Calculated properties

Formula & Symmetry & System & Method & Result \\
\hline
PbSc2Se4 & Pnma & (100) surface & learned potential, on a structure that it relaxed and DFT didn't & O adsorption energy from a machine-learned potential (geometry optimized with that potential, not DFT) 1.29 eV; S adsorption energy from a machine-learned potential (geometry optimized with that potential, not DFT) 0.25 eV; ΔΔE_ads(O − S) with both relaxation and energies from a machine-learning interatomic potential and no DFT relaxation 1.042 eV \\
Pb₆O(BO₃)₃Br(100) slab & Pbcm & - & learned potential, on a structure that it relaxed and DFT didn't & O adsorption energy from a machine-learned potential (geometry optimized with that potential, not DFT) 3.20 eV; CO adsorption energy from a machine learning potential (structure relaxed with that potential, not DFT) -0.26 eV; MLIP adsorption energy of O relative to that of CO (MLIP-relaxed structure, no DFT relaxation) 3.46 eV \\
Fe₇Al₃(510) slab & C2/m & slab: large & learned potential, on a structure that it relaxed and DFT didn't & O adsorption energy from a machine-learned potential (geometry optimized with that potential, not DFT) -1.095 eV \\
LaPd₄Si₂(001) slab & P4₂/mnm & slab: large & learned potential, on a structure that it relaxed and DFT didn't & O adsorption energy from a machine-learned potential (geometry optimized with that potential, not DFT) -1.86 eV \\
Fe5SiB2 & I4/mcm & (001) surface, slab: large & learned potential, on a structure that it relaxed and DFT didn't & O adsorption energy from a machine-learned potential (geometry optimized with that potential, not DFT) -0.36 eV \\